Calculated properties

Within rev-vdW-DF2 with HSE06 band edges, substitutional Y on the Mg site in ordered Mg0.5Zn0.5O in Pmc2_1, orthorhombic (an ordered alloy, with the pure elements as reservoirs) (remark: not checked against measurements) is found to have a formation energy with Fermi level in mid gap of -2.14 eV and a most stable charge with Fermi level in mid gap of 1 e. The band of the antisymmetric Si-O stretch of O bonded to two Si (one mode per cell) at the reacting site after the step O-H* + SiMe3(NC4H8) → O-SiMe2(NC4H8)* + CH4 on amorphous SiO2 surface with 4.1 OH groups per nm² (1.5 nm² cell) was studied in r2SCAN+rVV10 (remark: one small patch, and a learned potential made the glass; the product may have lower forms), where its mean length of the stretching bonds equals 1.618 Å and its Cartesian force constant between the bond's two atoms (along the bond) equals 26.1 eV/Å². polar orthorhombic (Pca21) Hf0.5Zr0.5O2 with Ta on 12.5% of the cation sites and N on 6.25% of the anion sites (stress-free, one quasi-random Hf14Zr14Ta4O60N4 cell, uniform polarization reversal with oxygen crossing the cation planes, through Pbcm) was studied in DFT (LDA) (remark: the same calculation in r2SCAN+rVV10 missed its lab check; real films switch at far lower fields), where its intrinsic coercive field from the path's steepest slope (forward) equals 17.1 MV/cm and its intrinsic coercive field from the path's steepest slope (backward) equals 17.5 MV/cm. Substitutional Al on the Si site complexed with a H interstitial defect in beta-SiC (3C polytype, charge 0, Cs symmetry, local vibrational mode: the highest of 3, mainly a stretch of C-H) was studied in PBEsol at r2SCAN's lattice (remark: rough, as the stretch pulls hard on its neighbours), where its harmonic wavenumber equals 2617 cm-1. Within ωB97X-D3(BJ), the vapour-phase ligand metathesis Ru(CH2CHCH2)2(1,5-C8H12) + Al(CH3)3 → Ru(CH2CHCH2)(CH3)(1,5-C8H12) + Al(CH2CHCH2)(CH3)2 (cod: 1,5-cyclooctadiene) is found to have a transition-state entropy at 298 K and 1 bar (relative to the separated reactants, singlet path, step 1 of 2) of -206.8 J/(mol K) and a zero-point contribution to the transition-state enthalpy (relative to the separated reactants, singlet path, step 1 of 2) of 11.3 kJ/mol. Within PBEsol on HSE06 geometries, Rh on Hf's site in HfZrO4 in Pc (polar orthorhombic phase, Hf and Zr in alternate (001) planes, charge 0, spin 1/2, about C1 symmetry, nucleus: Zr with 7 O at 2.06 to 2.29 Å, 3.62 Å from the atom with the most spin) (remark: not checked against measurements) is found to have a quadrupole coupling eQVzz/h of ⁹¹Zr of 16.2 MHz. a shorted capacitor of wurtzite Al0.67Sc0.33N (0001) between Ru(0001) electrodes (8 cation planes thick, ordered alloy with zigzag chains of the rarer cation, hcp Ru strained to fit the film, abrupt single-domain model, with 2/3 N added for each outermost cation at its top interface, polarized toward the top interface, at the interface that the polarization points away from) was studied in r2SCAN+rVV10 (remark: not checked against measurements), where its distance from the film's outermost cations to the electrode's first plane equals 2.56 Å, its buckling of the electrode's first plane equals 0.22 Å, its Bader charge of the nearer half of the electrode equals 2.07 e/nm², its mean Bader charge of the film's outermost N equals -1.92 e and its greatest height of the film's N beyond its outermost cations equals 0.83 Å. Within harmonic transition-state theory on r2SCAN+rVV10//rev-vdW-DF2, the reaction AlI3* → AlI2* + I* on Al-terminated γ-TiAl(110) precovered with 17.5 F per nm² (1.37 nm² cell) (remark: the same calculation in rev-vdW-DF2 missed its lab check on clean surfaces' barriers; the layer has a lower arrangement that the search missed; the surface itself rearranges; the layer rearranges into a lower form than its reference; the search may have missed a lower arrangement of the layer; may include a further rebuilding of the surface; the path may rise further; any barrier to entering the layer is left out; only an estimate, as no saddle converged; the slab's lower magnetic state isn't used; may be too fast, as any rise to the separated fragments isn't counted) is found to have a log10 of the reaction probability per collision from the gas (300 °C, if the layer doesn't block it) of 0.0. Within r2SCAN-D4/SMD//B3LYP-D4 with no outer waters, the aqueous equilibrium [Cr(H2O)6]³⁺ + C2H4O7P2⁴⁻ ⇌ [Cr(C2H5O7P2)(OH)(H2O)3]⁻ + 2 H2O (ligand, in any protonation state: 1-hydroxyethane-1,1-diphosphonate) (remark: the same calculation in ωB97M-V/SMD missed its lab check; the method's mean absolute error on like measurements is 10.1 log units) is found to have a log10 of the binding constant at 25 °C of 54.9. a Pca2_1 ZrO2 (111) slab in vacuum (6 cation layers) (polar axis c, 1×2 cell, with 2 × (OH⁻ added on the positive face and H⁺ added on the negative face), doped with 1 Si for Zr per 92 Å² cell, dopants in the middle layers) was studied in r2SCAN on r2SCAN+rVV10 geometries (remark: not checked against measurements; sensitive to the arrangement of H; its sign can depend on which middle layer the dopants took), where its change on doping in the vacuum-level step (polarization's positive face minus polarization's negative face) equals -0.40 eV. Within RPBE on r2SCAN geometries, Cr diffusion via vacancies in W2C in P-31m, trigonal (on W's site, paired with a vacancy of W) is found to have a magnetic moment of Cr (in the lowest state) of 1.31 μB. The etch step *InBr + Br2(g) → *InBr-Br + Br (on 1 P), where Br is shared with In (Br2 splitting its Br-Br bond; once the site has reacted with 1 Br2) on bare InP(110) (1.47 nm² cell) was studied in r2SCAN+rVV10 (remark: not checked against measurements; a higher saddle may lie on the way; a lower path may exist; the saddle covers only a later part of the step), where its activation barrier (from the start of the path) equals 0.59 eV and its transition-state energy (relative to the separated reactants) equals -1.85 eV. The recoil ejection of O from the surface of initially bare Al(110), then modified (added O: 8.9 per nm²) (kick along the outward normal to the O atom, which has 2 O-Al bonds to the surface and is outermost, 0.90 nm² cell at 0 K) was studied in DFT (r2SCAN) (remark: this method missed its lab check on differences between elements' cohesive energies), where its frozen-atom removal energy (to take neutral O far away with every atom frozen) equals 8.65 eV. Within rev-vdW-DF2//r2SCAN+rVV10, RuCp2 adsorbed on Ge(111), with one Cl on each top Ge atom (coverage 0.80 per nm², intact) (remark: not checked against measurements; the gap nearly closes, so it's sensitive to the cell and method) is found to have an adsorption energy (negative if bound) of -0.45 eV. the gas-phase dissociation YCp2(SH) → YCp2 + SH was studied in ωB97M-V//ωB97X-D3(BJ) (remark: not checked against measurements), where its bond dissociation energy at 0 K equals 4.34 eV. Substitutional Al on the Si site complexed with a H interstitial defect in beta-Si3N4 in P6_3/m, hexagonal (net spin 1 μB at charge -1 and 0 μB at charge -2) was studied in DFT (r2SCAN) (remark: one charge is never the lowest (negative U); it has rearranged away from the named sites; the pair isn't bound at some charges; one vibration describes it poorly; such values missed their lab check), where its Huang Rhys factor (charge -1, from the geometry of charge -2) equals 34, its effective phonon energy (charge -1, along the -1/-2 configuration coordinate) equals 52 meV, its Huang Rhys factor (charge -2, from the geometry of charge -1) equals 16, its effective phonon energy (charge -2, along the -1/-2 configuration coordinate) equals 101 meV and its emission width at 0 K (electron capture at charge -1) equals 0.46 eV. Within ωB97X-D3(BJ), the ZrH2Cl2 + SiH4 → ZrH3Cl + SiH3Cl TS (ligand exchange, gas phase) (singlet path) is found to have a Si-Cl distance (forming bond) of 2.30 Å and a Si-Cl Mayer bond order (forming bond) of 0.71. Substitutional C on the N site complexed with substitutional Ca on the Al site in wurtzite AlN in P6_3mc, hexagonal (charge +1, spin 1/2, about Cs symmetry, nucleus: Ca with 3 N at 2.17 to 2.23 Å and 1 C at 2.31 Å, part of the defect, 2.23 Å from the atom with the most spin) was studied in DD-PBE0 on HSE06 geometries (remark: this charge is never the stable one; rough, as it's sensitive to the k-mesh; the isotropic part lacks core polarization), where its isotropic ⁴³Ca hyperfine coupling a equals -15.3 MHz and its axial ⁴³Ca hyperfine coupling b (A∥ = a + 2b) equals -7.04 MHz. A Cr interstitial defect in zinc-blende GaAs (in the lowest form on its migration path) was studied in DFT (r2SCAN) (remark: this method missed its lab check), where its relaxation volume (charge +1, Fermi level at the valence band top) equals 13.9 Å³ and its relaxation volume (charge +1, Fermi level at the conduction band bottom) equals 31.6 Å³. Within LAK on r2SCAN geometries, a Zn atom (bonded to 4 O; 3.87 Å from the defect) at an O vacancy (charge +2; the missing O was bonded to 1 In and 3 Zn; nearest metals Zn at 2.2 Å, In at 2.3 Å, Zn at 2.3 Å, Zn at 2.5 Å and Zn at 3.3 Å) in amorphous oxide of In and Zn in the atomic ratio 1:5 (remark: such values missed their lab check; a learned potential made the glass) is found to have a quadrupole coupling C_Q of ⁶⁷Zn of 24.4 MHz. Fe on Ga's site next to In on Ga's site in wurtzite GaN in P63mc (net spin 5 μB at charge 0 and 4 μB at charge -1, in a metastable form at charge -1) was studied in hybrid DFT (HSE06), where its mass-weighted displacement ΔQ between the charge states (0/-1) equals 0.94 amu^½ Å and its largest displacement of an atom between the charge states (0/-1) equals 0.08 Å. Within binary-encounter-Bethe (BEB) theory on G0W0 levels//ωB97X-D3(BJ), gaseous P(NH2)(NHtBu)2 (name: aminobis(tert-butylamino)phosphine) (remark: not checked against measurements) is found to have an electron-impact ionization rate coefficient (Maxwellian electrons, kT = 2 eV) of 1.1e-15 m³/s, an electron-impact ionization rate coefficient (Maxwellian electrons, kT = 3 eV) of 8e-15 m³/s, an electron-impact ionization rate coefficient (Maxwellian electrons, kT = 5 eV) of 4.9e-14 m³/s and an electron-impact ionization rate coefficient (Maxwellian electrons, kT = 10 eV) of 2.5e-13 m³/s. An O atom (bonded to H and P; donating an H bond to O; one of 2 alike) of intact adsorbed BuPO3H2 on hydroxylated monoclinic ZrO2(-111), with 4.5 bridging OH per nm² (coverage 0.75 per nm²) was studied in HSE06 ΔSCF on r2SCAN+rVV10 geometries (remark: not checked against measurements; at best metastable, as a reacted form is lower), where its core-level O 1s binding-energy shift (relative to O bonded to H and P in gaseous BuPO3H2) equals -2.13 eV. the gas-phase ligand exchange WH2Cp2 + SiH2I2 → WHCp2I + SiH3I was studied in ωB97M-V//ωB97X-D3(BJ) (remark: not checked against measurements; part of the path wasn't followed, so the barrier may be higher), where its activation enthalpy at 298 K (from separated reactants, singlet path) equals 103.4 kJ/mol.